Q: What does PBEsol give for the band of the rock of CH3 bonded to Mo (mixed with the Mo-C stretch of CH3 bonded to Mo; the lower in wavenumber of 2 such; one mode per cell) at the reacting site after the step O-MoCl4* + AlMe3 → O-MoMeCl3* + AlMe2Cl (earlier: MoCl5 binds at O-H and loses Cl as HCl) on α-cristobalite SiO₂(101) surface with 4.9 single silanol groups per nm² (A_cell = 1.6 nm²) (remark: such values missed their lab check in r2SCAN+rVV10; the product may have lower forms)?
A: The wave number (harmonic) is 616 cm-1.